{"compound": "silicon dangling bond back-bonded to three silicon atoms near the interface of Al2O3 with Si(001)", "system": "0.9 Å into the Si from interface 1, the upper (001) face of Si against Al2O3, total charge 0, reaction: Si• + HF → Si-F + H", "method": "LC-ωPBE", "remark": "one path at one site in one model; the start was held apart, and is no minimum; the released atom ends up bonded, not free; the path dips below its start; not checked against measurements", "reaction energy (negative = exothermic) [eV]": 0.23}